Computed values

Formula; Symmetry; Case; observed; Functional; Remark; Result
FeTi2Si2; C2/m; -; -; PBEsol+DMFT; -; "largest long-lived d-shell local moment in the paramagnetic state 0.197 μB; maximum short-time (τ = 0) d-shell moment 1.671 μB; m*/m_band 1.246"
Ag2TaPO6; C2/m; -; -; DFT-HSE06; -; ΔEf -1.96 eV atom⁻¹
C6N6O3; P21; -; -; r2SCAN+D3(BJ); doubtful; orientationally averaged effective hole mass (harmonic average) 7.766 m₀
BiSO; I4/mmm; -; -; DFT-PBEsol; -; "elastic stiffness c33 115.7 GPa; elastic stiffness c44 2.07 GPa; VRH Poisson's ratio 0.396"
MoCo2; I41/amd; -; -; DFT-PBEsol; -; ΔEf 0.02 eV atom⁻¹
anti-NiAs-type NbN; -; at 1.5 GPa; -; DFT-r2SCAN; -; "near-Fermi-level density of states (DOS, window half-width ≈ 0.2 eV) 0.307 states/eV per atom; mean carrier speed at the Fermi energy 4.329 10⁵ m/s"
CaPdP; P63/mmc; +2% isotropic strain within the (10-10) plane; -; DFT-HSE06; -; near-Fermi-level density of states (DOS, window half-width ≈ 0.2 eV) 0.330 states/eV per atom
Sc2In3AlN6; P3m1; +3.6% isotropic strain within the (0001) plane; -; DFT-HSE06; -; computed band gap 2.22 eV
thortveitite-type Mg2P2O7; -; -; Mg2P2O7 (monoclinic, P21/c): density 3.06 g/cm³; DFT-PBEsol; -; "theoretical density 3.147 g/cc; mean distance to the closest neighbouring atom 1.629 angstrom; lattice parameter a 6.447 angstrom; lattice constant b 8.302 angstrom; unit-cell edge length c 4.511 angstrom; β angle of the conventional unit cell 103.4 degrees"
LuAgMo2O8; P-3m1; at 10 GPa; -; DFT-PBEsol; -; orientationally averaged effective hole mass (harmonic average) 3.555 m₀
Hf8Zn; I4/mmm; -; -; DFT-PBEsol; -; near-Fermi-level density of states (DOS, window half-width ≈ 0.2 eV) 1.044 states/eV per atom
Rh5NiCu4; P3m1; -; -; DFT-HSE06; -; ΔEf 0.10 eV atom⁻¹
CeAs5; P21/m; -; -; DFT-r2SCAN; -; "near-Fermi-level density of states (DOS, window half-width ≈ 0.4 eV) 0.659 states/eV per atom; spin polarization P close to the Fermi level 66.37 %; maximum spin magnetic moment on a single atom 0.823 μB"
VF3Cl; Pm-3m; -; -; DFT-r2SCAN; doubtful: the run may have ended in a false, metastable or unconverged electronic or spin state; "near-Fermi-level density of states (DOS, window half-width ≈ 0.2 eV) 1.651 states/eV per atom; spin polarization P close to the Fermi level 13.60 %"
ordered W1.5Mo0.5Si; Fmm2; -1% uniaxial strain parallel to [100]; -; DFT-r2SCAN; -; "near-Fermi-level density of states (DOS, window half-width ≈ 0.2 eV) 0.584 states/eV per atom; total energy per atom referenced to zero strain 1.608 meV per atom; σ (uniaxial, tension positive) -3.537 GPa"
In2GaP2As; Cm; -; -; PET-MAD-S 1.6 (machine-learned potential); -; min. optical phonon freq. at Γ (imag. as negative) 64.49 cm^-1